DFT results

Task: estimate the PET-OMAD-S+D3(BJ) (machine-learned potential) result for La2CdPtO6 in R-3, rhombohedral (ε_[1-100] = +1.2%, uniaxial).
Answer: atomic volume 13.5 Å³/atom

Q: What does r2SCAN meta-GGA give for La2FeHgO6 in R-3, rhombohedral?
A: The atomic volume is 13.5 Å³/atom.

Task: estimate the r2SCAN meta-GGA result for Mg3NbAu4 in P4/mmm, tetragonal ((001) in-plane biaxial strain of +1%).
Answer: atomic volume 17.5 Å³/atom

Q: What does r2SCAN meta-GGA give for Sc5Co in C2/m (+1% biaxial strain in the (001) plane)?
A: The atomic volume is 21.9 Å³/atom.